compound & space group & functional & remark & mean surface energy of the equilibrium shape [J/m²] & flatness of the equilibrium shape & elongation of the equilibrium shape & sphericity of the equilibrium shape & formation energy of a 5 nm particle [eV per atom] \\
\hline
TlSe2 (thallium selenide) & I4/mcm & r2SCAN+rVV10 & with most of the surface rearranged & 0.29 & 1 & 1.09 & 0.92 & -0.144 \\